Computed values

According to optB88-vdW//rev-vdW-DF2, Si<sub>2</sub>Cl<sub>6</sub>/CoSi<sub>2</sub>(111) (Si termination, CH<sub>2</sub>CHCH<sub>2</sub> precoverage 5.4 nm⁻²) (cell cross-section 1.12 nm^2) (remark: the same calculation in rev-vdW-DF2 missed its lab check on clean surfaces; the surface itself rearranges) has an adsorption energy ΔE<sub>ads</sub> (exothermic negative) of -0.84 eV and a weakening of adsorption relative to the clean surface (positive if weaker) of -0.19 eV.
According to r2SCAN+rVV10 on rev-vdW-DF2 geometries, an ordered monolayer of C6H6O (R-OH → RO* + H*, R = phenyl, H* on a surface anion) on bare rutile SnO2(110) (4.66 molecules per nm², 2 per cell) (remark: this kind of calculation missed its lab check; sensitive to the slab's thickness; such changes were mostly too negative; may be far off, as the layer closes the slab's gap) has a Φ<sub>coated</sub> − Φ<sub>uncoated</sub> (step in E<sub>vac</sub> at zero band bending) of -2.28 eV.